First-principles data

[HISS] missing oxygen atom in a low-density amorphous InGaZnO4 network of 4.75 g/cm³, site-averaged value (remark: a learned potential made the glass; not checked against measurements; in r2SCAN it would probably ionise first at most sites; a larger cell would probably lower r2SCAN's barrier at most sites): lowest single-hop barrier (charge 0, the vacancy moves) = 1.83 eV